| formula | symmetry | system | functional | remark | result |
|---|---|---|---|---|---|
| nickel trialuminide | Pnma | cementite-type structure, axes c < a < b, in shear on (110) along [001], other stresses relaxed | r²SCAN | not checked against measurements; the crystal gives way abruptly | engineering shear strain γ_m corresponding to the stress maximum 13.1 % |
| OH adsorbed on Si-terminated MnP-type RhSi(011) (axes b < a < c) precovered with 12.6 Si per nm² | - | 1.58 nm² cell | r²SCAN+rVV10//rev-vdW-DF2 | the same calculation in rev-vdW-DF2 missed its lab check on clean surfaces; the surface itself rearranges; the layer rearranges into a higher form than its reference, and a lower one may exist; the search may have missed a lower arrangement of the layer | ΔE_form (ref. H₂O(g) and H₂(g)) -1.32 eV; ΔΔE_ads vs. clean surface (positive = weaker binding) 0.03 eV |